Computed values

crystal, symmetry, case, theory, remark, result
a-InGaZnO4, -, "O atom (bonded to 2 In and 1 Ga; 3.18 Å from the defect) at an O vacancy (charge +2; the missing O was bonded to 3 In and 1 Ga; nearest metals In at 2.1 Å, Ga at 2.3 Å, In at 2.5 Å, In at 3.0 Å and Ga at 3.3 Å)", r²SCAN, such values missed their lab check; a learned potential made the glass; includes a lasting rearrangement of the glass, quadrupole coupling C_Q of ¹⁷O 4.73 MHz; field-gradient asymmetry η 0.69
O site occupied by N in a stack of amorphous ZrO2 between two TiN(001) contacts with an extra 5.2 O per nm², -, "9.7 Å from the electrode's outer plane at interface 2, in the amorphous ZrO2, at a site bonded to 4 Zr, 8.6×10¹³ per cm²", r²SCAN, one site in one model; the defect moves or rebonds away from this site, "charge state at the electrode's Fermi level -1 e; number of Bader electrons that the electrode gains from the defect -0.31; Bader charge of the N atom -1.70 e; length of the N atom's shortest bond, to Zr 2.08 Å"
the gas-phase dissociation In(vinyl) → In + C2H3, -, -, PBE0-D3(BJ)//ωB97X-D3(BJ), not checked against measurements, bond dissociation energy at 0 K 2.49 eV
gas-phase abstraction Rh(acac)(cod) + H → Rh(CH3C(O)CHC(CH2)O)(cod) + H2, -, "acac: acetylacetonate, cod: 1,5-cyclooctadiene", transition-state theory with Eckart tunneling on r²SCAN-D4//ωB97X-D3(BJ), not checked against measurements, "log10 of the rate constant in cm³ molecule⁻¹ s⁻¹ (100 °C, high-pressure limit) -10.9; log10 of the rate constant in cm³ molecule⁻¹ s⁻¹ (200 °C, high-pressure limit) -10.8; log10 of the rate constant in cm³ molecule⁻¹ s⁻¹ (300 °C, high-pressure limit) -10.7; log10 of the rate constant in cm³ molecule⁻¹ s⁻¹ (400 °C, high-pressure limit) -10.7"
TiN(100) (clean surface), -, "O atom (bonded to C, and to Ti of the surface; accepting an H bond from O) of intact adsorbed acetylacetone (enol), coverage 0.86 per nm²", RPBE ΔSCF on r²SCAN+rVV10 geometries, not checked against measurements, "core-level O 1s binding-energy shift (relative to O bonded to C in gaseous Hacac, after adding the adsorbate-free surface's work function) -3.22 eV"
"amorphous multicomponent oxide with In, Ga and Zn cations in a mole ratio of 4:1:1", -, "In atom (neighbours O at 2.11, 2.11, 2.20, 2.21, 2.27 and 2.38 Å; nearest metal In at 3.30 Å; 2.59 Å from the defect) at interstitial H (charge +1; as a hydroxyl; nearest metals In at 2.3 Å, In at 2.6 Å, Zn at 2.6 Å, In at 2.6 Å and In at 2.8 Å)", HSE06 ΔSCF on r²SCAN geometries, "not checked against measurements; a learned potential made the glass; without the cell's charged background, about 0.2 eV higher per unit of positive charge", core-level In 3d binding-energy shift (relative to its element's mean in the defect-free film) -0.23 eV
zinc blende GaP, -, "arsenic hopping between interstitial positions, path: the lowest for long-range travel, charge -1", GGA-PBEsol, a rival form or path lies close; not checked against measurements, lowest principal value of the saddle's elastic dipole less the ground state's orientation average (positive if it expands the crystal) -8.4 eV; middle principal value of the saddle's elastic dipole less the ground state's orientation average (positive if it expands the crystal) 3.4 eV; highest principal value of the saddle's elastic dipole less the ground state's orientation average (positive if it expands the crystal) 4.6 eV
WF6 + HCOOH → W(HCOO)F5 + HF (gas-phase protonolysis), -, -, ωB97X-D3(BJ), -, reaction entropy at 298 K and 1 bar 4.8 J/(mol K); zero-point contribution to the reaction enthalpy -9.2 kJ/mol
"near-interfacial V_O defect with one H atom added, a-SiO2 on a-InGaZnO4", -, 3.3 Å into the amorphous InGaZnO4 from interface 1, r²SCAN, one site in one model; shallow levels aren't counted; the passivant doesn't stay bonded at the defect; includes a wider rearrangement of the stack; its depth differs with its charge, stable charge across the gap of amorphous InGaZnO4 3 e
N2(ads) on F-precovered Ir(211) with an F areal density of 11.0 × 10^14 cm⁻², -, 1.09 nm² cell, r²SCAN+rVV10//rev-vdW-DF2, "the same calculation in rev-vdW-DF2 missed its lab check on clean surfaces; the layer rearranges into a higher form than its reference, and a lower one may exist", adsorption energy (negative if bound) -0.40 eV; change in adsorption energy from the clean surface (positive if weaker) 0.73 eV
the reaction CH3C(N)CH2O* → CH3C(CH2)N* + O* on Cu(111), -, -, rev-vdW-DF2, this method missed its lab check, activation barrier from the adsorbed reactant 1.14 eV
wurtzite GaN, P63mc, "P(N) defect, charge 0, C3v symmetry, atom: the defect's P, with 4 Ga as neighbours", r²SCAN, -, "single-atom (Einstein) wavenumber (stiffest axis, with all other atoms held) 445 cm-1; single-atom (Einstein) wavenumber (middle axis, with all other atoms held) 439 cm-1; single-atom (Einstein) wavenumber (softest axis, with all other atoms held) 437 cm-1"
aqueous reaction CH3C(O)OOH + H16Si10 (SMILES [SiH2]1[SiH]2[SiH2][SiH]3[SiH2][SiH]1[SiH2][SiH]([SiH2]2)[SiH2]3) → CH3COOH + H16OSi10 (SMILES O[SiH]1[SiH]2[SiH2][SiH]3[SiH2][SiH]([SiH2]2)[SiH2][SiH]1[SiH2]3), -, "undissociated molecules at 1 mol/L in pure water, no explicit solvent", ωB97M-V/SMD//B3LYP-D4, checked against only a few measurements, Gibbs energy of reaction at 25 °C -404.9 kJ/mol; electronic energy of reaction -414.1 kJ/mol
bare Ru(0001) surface, -, "ordered monolayer of the carboxylic acid C5H10O2 (R-COOH → RCOO* + ½ H2, R = butyl)", BEEF-vdW on rev-vdW-DF2 geometries, this kind of calculation missed its lab check, "packing density with the lowest energy per molecule (out of 3.97, 4.54 and 5.29) 4.54 molecules/nm²"
gaseous Ta(NH2), -, name: amidotantalum, CCSD(T)//ωB97X-D3(BJ), "not checked against measurements; not a one-electron transition, so may not be a spectrum's first strong band", vertical ionization energy 7.03 eV
amorphous SiO2 with 4.1×10¹⁴ OH/cm², -, "reaction O-H* + Si(nBu)(OH)3 → O-Si(nBu)(OH)2* + H2O (Si(nBu)(OH)3 = butyltrihydroxysilane), 1.45 nm² cell", optB88-vdW//r²SCAN+rVV10, r2SCAN+rVV10 missed its lab check on barriers; one patch of a glass that a learned potential made; the slab has a lower form, activation barrier (from the adsorbed state) 1.33 eV; transition-state energy (relative to the separated reactants) -0.27 eV
D024 TiPt3, P63/mmc, r2SCAN structure, PBEsol + Boltzmann transport with a constant mean free path, not checked against measurements, "transverse orbital magnetoresistance Δρ/ρ (averaged over three axes, with field times mean free path at 100 T nm) 4.1 %; transverse orbital magnetoresistance Δρ/ρ (averaged over three axes, with field times mean free path at 1000 T nm) 120 %; longitudinal orbital magnetoresistance Δρ/ρ (averaged over three axes, with field times mean free path at 100 T nm) 0.83 %; longitudinal orbital magnetoresistance Δρ/ρ (averaged over three axes, with field times mean free path at 1000 T nm) 11 %"
NiAl(110) (clean surface), -, "C atom (bonded to 2 O, and to Ni of the surface) of intact adsorbed CO2, coverage 1.08 per nm²", PBEsol ΔSCF on r²SCAN+rVV10 geometries, "its lab check passed, but had no case like this; at best metastable, as a reacted form is lower", "core-level C 1s binding energy (from the Fermi level, calibrated to one measured line) 286.75 eV"
free-standing GaSe monolayer with an Bi adatom, -, -, dielectric-dependent range-separated hybrid r²SCAN, the defect holds the carrier little better than the perfect sheet does; such values missed their lab check, transition level above valence band (+2/+1) -0.22 eV; transition level below conduction band (+2/+1) 3.96 eV; transition level relative to the vacuum level (+2/+1) -7.01 eV
gaseous Ru(C6H6)(chd), -, "name: (benzene)(1,3-cyclohexadiene)ruthenium", binary-encounter-Bethe (BEB) theory on Hartree-Fock orbitals with an ωB97M-V threshold, not checked against measurements; Hartree-Fock's electronic state may differ from DFT's, peak total electron-impact ionization cross section 33.2 Å²; electron energy at the peak of the ionization cross section 74 eV
one Ir atom on free-standing graphene with a six-atom hole (one ring) whose 6 rim atoms each carry one H, -, -, RPBE on r²SCAN+rVV10 geometries, not checked against measurements; a trap on the path costs more to leave; leaving the opening costs more, barrier to pass through the sheet from where it lands 0.41 eV
adsorbed atomic Cl on substrate-free monolayer WSe2, -, coverage 0.66 per nm², r²SCAN+rVV10, -, shortest bond from adsorbate Cl to surface Se 2.57 Å
monoclinic HfO2(-111) hydroxylated to 2.3 bridged and 2.3 terminal OH groups/nm², -, "Si atom (bonded to 3 H and N, and to 2 O of the surface) of intact adsorbed trisilylamine, coverage 0.76 per nm²", r²SCAN on r²SCAN+rVV10 geometries, -, "Bader charge of Si (ground state) 2.91 e; Bader charge of Si (with the core hole, counting its charge) 2.33 e; adsorbate's gain of Bader electrons with the core hole (which overstates the charge transfer) 0.41"
isolated neutral N–Nb diatomic system, -, "lowest electronic state found, relative to the separate atoms", scalar-relativistic ωB97M-V, not checked against measurements, interaction energy (0.45 Å apart) 814.2 eV; interaction energy (0.5 Å apart) 605.1 eV; interaction energy (0.6 Å apart) 347.7 eV; interaction energy (0.7 Å apart) 200.3 eV; interaction energy (0.8 Å apart) 112.4 eV; interaction energy (0.9 Å apart) 61.35 eV